Au2CuSr8 (C2/m, No. 12) was studied in r2SCAN, where its formation enthalpy equals -0.3 eV/atom.
CuPd2Te6 (P-31m, No. 162) was studied in r2SCAN+rVV10, where its formation enthalpy equals -0.2 eV/atom.
Within r2SCAN, BiNbO4 (I4_1/a, No. 88) (remark: elastically unstable) is found to have a C11 of 208 GPa, a C12 of 132 GPa, a C13 of 76.1 GPa, a C33 of 170 GPa, a C44 of 28.0 GPa and a C66 of 3.9 GPa.
Within r2SCAN, B12BaLa (Fm-3m, No. 225) is found to have an average volume of barium atoms by Bader partitioning of 21.2 Å^3, an average volume of lanthanum atoms by Bader partitioning of 20.2 Å^3 and an average volume of boron atoms by Bader partitioning of 8.9 Å^3.